Task: estimate the r2SCAN+D3(BJ) result for S (elemental sulfur) [C2/m].
Answer: mass density 2.238 g/cm³, average nearest-neighbor distance ⟨d_NN⟩ 1.881 Å, lattice parameter a 10.55 Å, b 7.501 Å, cell length c 5.277 Å and conventional unit-cell parameter β 114.4 °
When S (S8 molecular solid, Fddd) is measured, the density is 2.07 g/cm³ (298 K).

Task: estimate the PBEsol result for Sc2BiSe [R-3m] (on the lattice of In2BiSe).
Answer: average nearest-neighbor distance ⟨d_NN⟩ 2.956 Å and ⟨d_NN⟩ (Sc site, 6-fold coordination) 3.009 Å

Q: What does HSE06 give for KLuO₂ [P6₃/mmc] (+2.25% shear, axes [11̄00] and [112̄0]) (remark: without LO-TO splitting)?
A: The highest phonon wavenumber at q = 0 (without LO–TO splitting) is 509 1/cm.

Task: estimate the r2SCAN result for Ta₃Ru₄Cu [Pmmm] (uniaxially strained by +3% along [001]).
Answer: V/N 15.2 A^3/atom

Q: What does r2SCAN+D3(BJ) give for As₄Se₅ [P2₁/m] (pressure: 1.5 GPa)?
A: The lowest ω_opt(Γ) (< 0 if imaginary) is 23.80 1/cm.

Q: What does WC give for Ga₂B₂NAs₃ [Cm]?
A: The density of states within about 0.2 eV of the Fermi energy is 0.089 states/eV per atom.

Q: What does r2SCAN give for Gd₂Co₂Si₃Ge₃ [C2]?
A: The density of states within about 0.4 eV of the Fermi energy is 0.311 states/eV per atom, the spin polarisation near the Fermi level is -0.10 %, the arithmetic mean of the Voigt and Reuss shear moduli is 65.79 GPa, the aggregate Young's modulus Y (VRH) is 166.3 GPa, the max. Γ phonon freq. (computed cell) is 403.2 1/cm and the maximum local spin moment is 7.061 μB.

Q: What does AM05 give for BaZnOSe [Cmcm]?
A: The enthalpy of formation is -1.82 eV per atom.